DFT results

r2SCAN + T-matrix and Boltzmann transport predicts that substitutional Cl on the C site (Cl_C) in 3C-silicon carbide [F-43m, No. 216] (BTE-RTA, T = 300 K, q = +1, n_def = 1e20 cm⁻³, carrier-phonon scattering not included) (remark: this method missed its lab check on dopants that give free carriers; the defect's scattering is probably a little low; may not be converged in the phonon mesh) has a ν at 50% cumulative κ_L of 2.1 THz and a mean free path below which phonons carry 50% of the heat of 2800 nm.